Computed values

amorphous InGaZnO_x (In/Ga/Zn molar ratio 1/4/1), O atom (bonded to 3 Ga and 1 Zn; 3.13 Å from the defect) at an O vacancy (charge 0; the missing O was bonded to 1 In, 2 Ga and 1 Zn; nearest metals Ga at 1.5 Å, Zn at 1.7 Å, Ga at 2.3 Å, In at 2.3 Å and Ga at 3.5 Å) by DFT (r2SCAN) (remark: not checked against measurements; a learned potential made the glass; with the core hole its sign may differ) => O 1s binding energy shift in the initial-state approximation, relative to the O mean in the pristine film 0.01 eV, initial-state O 1s core-level binding energy shift relative to the same atom in the defect-free structure 0.16 eV
bare, unpassivated (111) Cu₂O, surface O atom (bonded to 2 Cu, and to Si of the adsorbate; 0.3 Å above the adsorbate-free surface's top heavy atom) beside reacted SiH3(NiPr2) (split into C6H16NSi (on Cu and O) and H (on Cu)), adsorption density 0.81 nm⁻² by r2SCAN ΔSCF on r2SCAN+rVV10 geometries (remark: its lab check passed, but had no case like this; another termination may be more stable; the surface is metastable, as it has a lower form; includes a rearrangement of the slab; other products may be lower) => E_B(O 1s) (adsorbate-free surface E_vac = 0, calibrated to one experimental line) 536.28 eV, O 1s binding energy shift relative to the substrate peak 0.54 eV, initial-state O 1s chemical shift referenced to the substrate signal -0.34 eV, final-state component of the O 1s CLS (referenced to the substrate line) 0.88 eV
hydroxylated monoclinic HfO₂(1̄11) with terminal and bridging OH densities of 2.3 and 2.3 nm⁻² respectively, band of the bend of OH bonded to two Hf (the 2nd highest in wavenumber of 4 such; 2 modes per cell) at the reacting site after the step (O)2HfCl2* + H2O → (O)2HfCl(OH)* + HCl (earlier: HfCl4 binds at O-H and loses Cl as HCl, then the grafted group loses Cl as HCl to another O-H), simulation cell of 1.3 nm² by DFT (PBEsol) (remark: not checked against measurements; the product may have lower forms) => absolute IR intensity A per cell (E-field perpendicular to the surface) 40 km/mol
amorphous ternary oxide containing gallium and zinc in a mole ratio of 5 to 1, O atom (neighbours Ga at 1.87 Å (which has 4 O), Ga at 1.91 Å (4 O), Ga at 1.93 Å (4 O); 1.81 Å from the defect) at an O vacancy (charge +2; the missing O was bonded to 2 Ga and 2 Zn; nearest metals Ga at 2.2 Å, Ga at 2.4 Å, Zn at 2.5 Å, Zn at 2.7 Å and Ga at 3.0 Å), broadening = 1 eV, energy calibrated to expt. ZnO peak by r2SCAN with half a core hole (remark: not checked against measurements; a learned potential made the glass; includes a lasting rearrangement of the glass) => oxygen K-edge photoabsorption cross section at peak 1 of 2 1.26 Mb, O K-edge XAS peak cross-section (peak 2 of 2) 1.14 Mb
HfZrO₄ (HZO) [Pc], carbon-carbon pair (C_{O}–C_{O}), polar orthorhombic phase, Hf and Zr in alternate (001) planes, charge -1, spin 1/2, on the O site with 2 Hf and 2 Zr at a mean 2.19 Å and the O site with 2 Hf and 2 Zr at a mean 2.19 Å, about C1 symmetry, nucleus: Hf with 6 O at 2.05 to 2.26 Å and 1 C at 2.33 Å, 3.57 Å from the atom with the most spin by PBEsol on HSE06 geometries (remark: hardly checked against measurements for such a metal; this charge is never the stable one; the orbital term is left out, and may be large; the isotropic part lacks core polarization) => Hf-177 isotropic HFCC 66.7 MHz, ¹⁷⁷Hf anisotropic hyperfine parameter b (A∥ = a + 2b) 4.01 MHz
wurtzite beryllia [P6₃mc], oxygen vacancy (V_{O}), total spin moment of 0 μB in the 0 charge state and 1 μB in the -1 charge state by HISS (remark: one charge is never the lowest (negative U); such values missed their lab check) => emission bandwidth at 0 K for hole capture by a center of charge -1 0.93 eV
rhodium cluster (n = 6) on a bare alpha-phase MoO₃(010) substrate, most stable structure located, not reacted with the substrate by HSE06+D3(BJ)//r2SCAN+rVV10 (remark: the same calculation in r2SCAN+rVV10 missed its lab check; an atom lies within the surface; includes a change of depth between the clusters) => fragmentation energy into adsorbed clusters of 4 and 2 atoms 0.22 eV
Ni(CH₂CHCH₂)₂* dissociation into Ni(CH₂CHCH₂)(CH₂CHCH)* and H* on Si-terminated NiSi₂(111) with 7.8 preadsorbed Cl atoms per nm², A = 1.15 nm² by r2SCAN+rVV10//rev-vdW-DF2 (remark: the same calculation in rev-vdW-DF2 missed its lab check on clean surfaces' barriers; it may split as it lands; the surface itself rearranges; the layer rearranges into a higher form than its reference, and a lower one may exist) => activation barrier relative to the adsorbed reactant 2.24 eV
vacancy-compensated La-doped rocksalt Zn₀.₆₇Mg₀.₃₃O (La on 8.33% and vacancies on 4.17% of all cation sites), zero external stress, random alloy modelled by one Zn₂₆Mg₁₆La₄O₄₈ SQS by HSE06 on r2SCAN+rVV10 geometries (remark: not checked against measurements) => valence-band-edge shift from the wurtzite phase, referenced to the anions 0.15 eV, conduction-band offset relative to the wurtzite phase, aligned at the anions 0.46 eV
SiMe3Cl adsorbed on bare tetragonal SrTiO3(001), TiO2-ended, coverage 0.83 per nm², reacted: split into SiC3H9 (on O and Ti) and Cl (on Ti), 1 Si-Cl bond opened by ωB97M-V//r2SCAN+rVV10 (remark: not checked against measurements; the real surface's reconstruction is left out; other products may be lower) => ΔE_ads, reactive, from the gas phase (exothermic < 0) -2.18 eV
amorphous In-Zn oxide (In:Zn = 2:1), In atom (neighbours O at 2.06, 2.11, 2.19 and 2.33 Å; nearest metal In at 3.26 Å; 1.96 Å from the defect) with the most spin in its sphere at an O vacancy with one H 3.3 Å away (charge 0; as H on metal; the missing O was bonded to 1 In and 2 Zn; the metals nearest to the vacant site are In at 2.0 Å, In at 2.0 Å, In at 2.6 Å, In at 2.7 Å and In at 3.8 Å) by HSE06 on r2SCAN geometries (remark: a learned potential made the glass; it may ionize in a larger cell; this form is never the stable one in HSE06) => integrated s spin density within the atom's PAW sphere 0.068 electrons, on-site p spin magnetisation within the PAW radius 0.056 electrons, d-projected spin population within the atomic PAW sphere 0.009 electrons
Rh_5 on fully CH₃-terminated Si(111) (one CH₃ on each top Si atom), most stable structure located, not reacted with the substrate by rev-vdW-DF2 (remark: the same calculation in r2SCAN+rVV10 missed its lab check; an atom lies within the surface; may include a change of the surface itself; the lowest form lies wholly beneath the top layer; a much lower form may have been missed; the flat form isn't level) => E_f/atom, referenced to the bulk metal 0.28 eV, average binding energy per atom of the supported cluster, free-atom reference (positive = bound) 5.83 eV, fragmentation energy into adsorbed clusters of 3 and 2 atoms 1.92 eV
cubic MgSe₄Zn₃ [P4̄3m], interstitial nitrogen (Nᵢ), ordered compound, μ_i set to the pure elements by rev-vdW-DF2 with HSE06 band edges (remark: a lower state may be missing; not checked against measurements) => midgap formation energy 3.27 eV, q minimizing the formation energy E_f(q) at E_F = E_g/2 above the VBM 0.00 e
orthorhombic IrSi (iridium monosilicide) [Pnma], cadmium incorporated on the iridium sublattice (Cd_{Ir}) by DFT (r2SCAN) => net Bader charge of cadmium 0.38 e, μ(Cd) 0 μ_B, relaxation volume 7.6 Å³, nearest Cd–Si separation 2.58 angstrom, nearest Cd–Ir separation 2.76 angstrom
OsAl [Pm-3m], dissolved Re, rich limits set by the pure elements or spontaneous vacancies, ignoring other compounds by optB86b-vdW on r2SCAN geometries (remark: the same calculation in r2SCAN missed its lab check; this route is in doubt) => Q (V_Os mechanism, equilibrium, Os-rich, from the most stable site) 4.52 eV, equilibrium activation energy Q for diffusion via Os vacancies in the Al-rich limit, measured from its lowest-energy site 3.34 eV
cubic C (carbon) [Fd3̄m], substitutional nickel atom (Ni_{C}), charge +2, atom: C with 3 C at 1.50 Å and 1 Ni at 1.77 Å, 1.8 Å from the defect by HSE06 ΔSCF on r2SCAN geometries (remark: such values missed their lab check; one k-point can split like atoms by about 0.3 eV; less sure, as charge may have moved towards the hole) => C 1s core-level binding energy shift from the defect-free crystal 1.40 eV
SiH(SiH₃)₂-H + H₂O₂ reaction (aqueous Si-H oxidation, cluster model of Si), multistep oxidation, 1 extra explicit water, 1 M etchant by PBE0-D3(BJ)/SMD//B3LYP-D4 (remark: this method missed its lab check) => free energy of the pre-reaction complex with respect to the isolated reactants at 25 °C 29.5 kJ mol⁻¹, activation free energy from the separated reactants to the first transition state (Si–O bond formation) at 25 °C 143.1 kJ mol⁻¹, free energy of the adduct intermediate relative to the isolated reactants at 25 °C 135.4 kJ mol⁻¹, Gibbs energy at 25 °C of the 2nd TS (forming bond H–O, breaking bonds Si–H and O–O) minus that of the separated reactants 145.7 kJ mol⁻¹, relative Gibbs energy of the post-reaction complex (25 °C, separated reactants as zero) -385.6 kJ mol⁻¹
defect complex of N_O and H near the interface of amorphous HfO₂ on amorphous In₂O₃, depth in a-In₂O₃ = 2.3 Å, relative to interface 1 by DFT (r2SCAN) (remark: one site in one model; a metastable level in HSE06; the glass itself may hold the carrier; the passivant doesn't stay bonded at the defect; includes a wider rearrangement of the stack; the same calculation in HSE06 missed its lab check) => trap energy E_T − E_V for the +4/+3 transition, with respect to the a-In₂O₃ valence band 0.51 eV, trap energy E_T − E_V for the +3/+2 transition, with respect to the a-In₂O₃ valence band 0.92 eV
α-cristobalite SiO₂(101) with a single-silanol density of 4.9 nm⁻², reaction O-La(C5H5)2* + H2O → O-La(C5H5)(OH)* + CpH (co-reactant's ligand exchange; following O-H* + LaCp3 → O-La(C5H5)2* + CpH; the grafted La is bonded to two O and two OH of the surface), simulation cell of area 1.63 nm² by HSE06-D3(BJ)//r2SCAN+rVV10 => calculated thin-slab band gap including surface states before the reaction 4.66 eV, highest occupied level of the slab relative to the vacuum level before the reaction -6.08 eV, E_LUMO − E_vac of the slab before reaction -1.42 eV, calculated gap between the highest occupied and lowest unoccupied levels of the thin slab at the transition state (surface states included) 4.74 eV, calculated final-state band gap E_g of the thin slab (with surface states, without any gas-phase product) 4.90 eV, position of the slab's highest filled level on the vacuum scale following the reaction and release of any volatile product -6.17 eV
InP [F-43m], Ge on In's site at the In core of the 30° Shockley partial, Burgers vector 1/6⟨112⟩, line along ⟨110⟩, glide plane (111), core structure: glide set, with its core atoms paired along the line, one defect per 16.7 Å of line by HSE06 on r2SCAN geometries (remark: the same calculation in r2SCAN missed its lab check in Si; includes the potential of a charged line, which depends on the cell) => binding energy to the dislocation in charge state +1 (positive = attractive) 0.94 eV
H interstitial in an amorphous In-Sn mixed oxide (In:Sn = 1:1 by moles of metal), q = -1, d(H–In) = 1.77 Å, 2.10 Å, d_min(H···O) = 2.50 Å by DFT (r2SCAN) (remark: a learned potential made the glass; this method's wavenumbers just missed their lab check) => largest harmonic wavenumber of the hydrogen vibrations 1551 1/cm, Bader charge of the hydrogen atom -0.39 e
A-lanthana, chromium incorporated on the lanthanum sublattice (Cr_{La}), total spin moment of 4 μB in the -1 charge state and 5 μB in the -2 charge state, with a metastable structure in the -1 charge state by DD-r2SCAN (remark: one charge is never the lowest (negative U); the spin is unsure; such values missed their lab check) => relaxation energy in charge state -1, from the equilibrium geometry of charge state -2 1.46 eV, Huang-Rhys parameter for charge state -1, from the relaxed geometry of charge state -2 41, 1D effective phonon energy ħΩ, charge -1, -1/-2 CCD 32 meV, relaxation energy in charge state -2, from the equilibrium geometry of charge state -1 1.08 eV, Huang-Rhys parameter for charge state -2, from the relaxed geometry of charge state -1 40, 1D effective phonon energy ħΩ, charge -2, -1/-2 CCD 22 meV
reaction Rh(acac)(CO)2* → Rh(acac)(CO)* + CO* on Rh(111) precovered with 7.6 CO per nm², 1.57 nm² cell, acac: acetylacetonate by optB88-vdW//rev-vdW-DF2 (remark: the same calculation in rev-vdW-DF2 missed its lab check on clean surfaces' barriers) => activation barrier relative to the adsorbed reactant 0.32 eV, energy of the activated complex relative to the reactant in the gas phase -2.23 eV, change in apparent activation energy relative to the clean surface, both measured from the gas phase 0.80 eV
Ca-substituted GaAs (F-43m, Ga-site dopant fraction 6.25%, dopant concentration 1.4×10²¹ cm⁻³), periodic dopants in the neutral charge state, lattice vectors of the r2SCAN-relaxed undoped host, spin-orbit effects omitted by HSE06 on r2SCAN geometries (remark: this method missed its lab check) => calculated energy gap change of the dopant-free host with an equal number of holes in a homogeneous neutralizing background -0.024 eV, upward shift of the absorption onset energy (pristine host, same hole density, uniform neutralising background) 0.633 eV, optical effective mass of the undoped host with the same number of holes in a jellium background 0.429 m0, unscreened plasma frequency ħω_p (undoped host, same hole density, compensating jellium) 2.10 eV
the aqueous cleavage of the Si-N bond of Si(OSiH3)(NH2)2-NHSiH3 (a cluster model of silicon oxynitride) by HO2⁻ (keeping its O-O bond), 3 further explicit waters, etchant at 1 mol/L, associative path by r2SCAN-D4/SMD//B3LYP-D4 (remark: this method missed its lab check; ωB97M-V's Si-N barriers are far below those from measured etch rates) => overall free-energy barrier ΔG‡ (25 °C, largest climb from the reactants or any earlier minimum) 39.0 kJ mol⁻¹, per-bond log10 TST rate (rate in s⁻¹) for 1 M etchant at T = 25 °C 6.0
amorphous ternary oxide containing gallium and zinc in a mole ratio of 2 to 1, O atom (bonded to 1 Ga and 2 Zn; 2.58 Å from the defect) at an O vacancy holding two H (charge 0; as two H on metals; the missing O was bonded to 3 Ga; nearest metals Ga at 1.8 Å, Ga at 2.1 Å, Ga at 2.2 Å, Zn at 3.4 Å and Ga at 3.5 Å) by HSE06 on r2SCAN geometries (remark: such values missed their lab check; a learned potential made the glass) => ¹⁷O C_Q 5.60 MHz
reaction Sc(N(CH3)2)3(g) + 1/2 Si2H6(g) → ScSi(s) + 3 CH3NCH2(g) + 3 H2(g) by ωB97M-V with measured sublimation enthalpies and rev-vdW-DF2's formation energy of the solid (remark: this method missed its lab check) => ΔH_298K for the reaction 1.98 eV
amorphous solid Ir₇₂Ta₁₈N₁₀, prepared by melt quenching, static atoms by r2SCAN + Kubo-Greenwood on PBEsol geometries (remark: this method missed its lab check on glasses; a learned potential made the glass) => residual dc resistivity 134 micro-ohm cm
amorphous In-Ga-Zn oxide (In:Ga:Zn = 10:1:1), In atom (bonded to 6 O at 2.14 to 2.28 Å), defect-free, quenched sample 7 by LAK on r2SCAN geometries (remark: such values missed their lab check, which had only other elements; a learned potential made the glass) => ¹¹⁵In nuclear quadrupole coupling constant (C_Q) 165 MHz
thermal ALD of Ru on Ru(10-11) from Ru(C6H6)(chd), then H2O, doses: 10 Pa for 2 s then 100 Pa for 10 s, with 5 s purges, chd: 1,3-cyclohexadiene by a mean-field microkinetic model on rev-vdW-DF2 (worse than guessing on published processes) (remark: this model missed its lab check; the model has no sink for the precursor's carbon, so any that stays limits growth; rests on which adsorbates are assumed to crowd each other; the precursor may go on decomposing, so the real window may end far lower; the film may be impure) => minimum temperature of the ALD window, scanned from 50 to 400 °C 275 °C
single B atom interacting with a perfect free-standing monolayer of 1H-WSe₂ by RPBE-D3(0) on r2SCAN+rVV10 geometries (remark: r2SCAN+rVV10 missed the one such barrier measured; bonds of the sheet break open; the top is no saddle, but the path's highest minimum; partly strain, at r2SCAN+rVV10's lattice constant) => E_TS for permeation (relative to the free atom) -2.09 eV
2L-GeI₂ (antiparallel, AbC AcB → AbC BaC sliding), bottom-up stacking notation, uppercase anions by r2SCAN+rVV10 (remark: not checked against measurements) => second-order 2D elastic constant C11 of a single sheet 28.7 N/m, second-order 2D elastic constant C12 of a single sheet 6.8 N/m